GaAs, Ti interstitial, charge +1, spin 3/2, about Td symmetry, nucleus: Ti with 4 Ga at 2.63 Å and 6 As at 2.85 Å, part of the defect and with the most spin | r2SCAN on HSE06 geometries (remark: transition-metal guests' couplings missed their lab check; the orbital term is left out, and may be large; in a test radical the isotropic part was over 25% off the all-electron value) | dipolar hyperfine constant T for ⁴⁷Ti (A∥ = a_iso + 2T) 0.00 MHz
rutile TiO2 (space group P4_2/mnm), Tc on the Ti site, charge -2, spin 3/2, about Cs symmetry, nucleus: Ti with 6 O at 2.00 to 2.03 Å, 3.58 Å from the atom with the most spin | r2SCAN on HSE06 geometries (remark: hardly checked against measurements for such a metal; this charge is never the stable one; the orbital term is left out, and may be large; in a test radical the isotropic part was over 25% off the all-electron value) | dipolar hyperfine constant T for ⁴⁷Ti (A∥ = a_iso + 2T) 2.76 MHz
ordered Hf0.5Zr0.5O2 (space group Pc), La on the Zr site neighboring Ti on the Hf site, polar orthorhombic phase, Hf and Zr in alternate (001) planes, charge -2, spin 1/2, about C1 symmetry, nucleus: Ti with 7 O at 1.92 to 2.48 Å, part of the defect and with the most spin | DD-PBE0 on HSE06 geometries (remark: transition-metal guests' couplings missed their lab check; the orbital term is left out, and may be large) | dipolar hyperfine constant T for ⁴⁷Ti (A∥ = a_iso + 2T) 16.3 MHz
ferroelectric orthorhombic HfO2, C on the O site neighboring Ti on the Hf site, charge -1, spin 1/2, on the O site with 3 Hf at a mean 2.10 Å, about C1 symmetry, nucleus: Ti with 1 C at 1.89 Å and 6 O at 2.07 to 2.38 Å, part of the defect, 1.89 Å from the atom with the most spin | DFT-HSE06 (remark: transition-metal guests' couplings missed their lab check; this charge is never the stable one; the electron may be partly the host's own; the orbital term is left out, and may be large) | dipolar hyperfine constant T for ⁴⁷Ti (A∥ = a_iso + 2T) 2.36 MHz
monoclinic ZrO2, N on the O site neighboring Ti on the Zr site, charge 0, spin 1/2, on the O site with 3 Zr at a mean 2.09 Å, about C1 symmetry, nucleus: Ti with 6 O at 1.86 to 2.35 Å and 1 N at 1.96 Å, part of the defect, 1.96 Å from the atom with the most spin | r2SCAN on HSE06 geometries (remark: transition-metal guests' couplings missed their lab check; this charge is never the stable one; the orbital term is left out, and may be large; in a test radical the isotropic part was over 25% off the all-electron value) | dipolar hyperfine constant T for ⁴⁷Ti (A∥ = a_iso + 2T) -0.36 MHz
tetragonal SrTiO3 (space group I4/mcm), Mo on Ti's site, charge 0, spin 1, about C4h symmetry, nucleus: Ti with 6 O at 1.88 to 1.99 Å, 3.9 Å from the atom with the most spin, mean of 2 alike | DFT-HSE06 (remark: hardly checked against measurements for such a metal; some of the distortion may be the host's own; the orbital term is left out, and may be large) | dipolar hyperfine constant T for ⁴⁷Ti (A∥ = a_iso + 2T) -0.25 MHz